Simulation summary

compound  symmetry  theory  P-site V_zz [×10²¹ V/m²]  P quadrupolar asymmetry parameter η_Q
K3PtP2  C2/c, No. 15  r²SCAN+rVV10  -6.92  0.46